Calculated properties

r²SCAN predicts that La2N4Y3 [C2/m] has a second-order elastic constant C44 of 64.4 GPa, a second-order elastic constant C55 of 56.0 GPa, a second-order elastic constant C66 of 79.9 GPa, a second-order elastic constant C15 of 2.9 GPa, a second-order elastic constant C25 of 5.6 GPa and a second-order elastic constant C35 of -2.4 GPa. r²SCAN+rVV10 gives As6Ba5In2 [Pbam] an average QTAIM atomic volume of Ba of 28.1 Å^3, an average QTAIM atomic volume of In of 24.6 Å^3 and an average QTAIM atomic volume of As of 37.8 Å^3. r²SCAN gives K3O6Rb2Te [C2/m] an electronic density of states at the Fermi level N(E_F) of 0.80 per eV per atom. r²SCAN predicts that C2NO3Sc6 [C2/m] has a second-order elastic constant C11 of 381 GPa, a second-order elastic constant C12 of 92.2 GPa, a second-order elastic constant C13 of 86.5 GPa, a second-order elastic constant C22 of 381 GPa, a second-order elastic constant C23 of 87.1 GPa and a second-order elastic constant C33 of 360 GPa. r²SCAN+rVV10 predicts that C4H4CdCl2N6 [C2/c] has an enthalpy of formation of -0.1 eV atom⁻¹. r²SCAN predicts that CeHgLaO2 [I4mm] has a μ_Ce of 0.88 Bohr magnetons and a μ_Hg of 0.08 Bohr magnetons. r²SCAN gives Ca3Na2O9Ta2 [R32] a cohesive energy with SOC of 6.03 eV atom⁻¹. r²SCAN+rVV10 shifted to the HSE06 gap gives AuLaSeSrTe2 [Cmcm] a refractive index in the long-wavelength limit of 2.94, an optical dielectric constant of 8.64, a n(589 nm) of 3.48, a long-wavelength Δn of 0.096, an optical birefringence at 589 nm of 0.139 and a photon energy hν at the 1 per micron onset of direct absorption of 1.74 eV. r²SCAN+U+rVV10 gives H6MnO16S4 [P2_1/c] a volume per atom of 11 A^3/atom. r²SCAN+rVV10 gives MnS4Si [C2/m] an in-plane conduction-band effective mass of 0.58 m₀, an n-type DOS effective mass of 1.7 m₀, an effective conduction band density of states (300 K) of 5.5e+19 cm^-3, a gap to the next-higher conduction band in the same spin channel of 0.25 eV, a hole effective mass m_p* of 0.55 m₀ and an in-plane m_h* of 0.39 m₀. r²SCAN shifted to the HSE06 gap gives ZnTeO3 [P21/c] a RI at 589 nm (vibration direction 10° from a) of 2.02, a b-axis refractive index at 589 nm of 2.05 and a n(589 nm) at 29° from c of 2.15. r²SCAN gives LaCr4C4 [I4/m] an enthalpy of formation of -0.1 eV atom⁻¹. r²SCAN predicts that Ge2La4N [Cmce] has a reflectance at a wavelength of 450 nm of 42 %, a reflectance at a wavelength of 550 nm of 43 %, a reflectance at a wavelength of 633 nm of 40 % and a reflectance at a wavelength of 650 nm of 39 %. r²SCAN predicts that SrLaIrO6 [P-31c] has a Sr 4d PDOS at E_F (states/eV/Sr atom) of 0.059, a La 5d PDOS at E_F (states/eV/La atom) of 0.064, a La 4f PDOS at E_F (states/eV/La atom) of 0.037, an Ir 5d PDOS at E_F (states/eV/Ir atom) of 1.37 and an O 2p PDOS at E_F (states/eV/O atom) of 0.42. r²SCAN shifted to the HSE06 gap predicts that ordered In0.5GaAl0.5O3 [C2/c] has a refractive index in the long-wavelength limit of 1.84, an optical dielectric constant of 3.40, a n(589 nm) of 1.87, a long-wavelength Δn of 0.045, an optical birefringence at 589 nm of 0.044 and an Abbe number of 40. r²SCAN predicts that half-Heusler RhSbZr has a formation energy relative to the convex hull of 0.0 meV/atom, a cohesive energy of 5.70 eV atom⁻¹, a crystallographic density D_x of 8.41 g cm⁻³ and a ΔE_f with SOC of -1.134 eV atom⁻¹.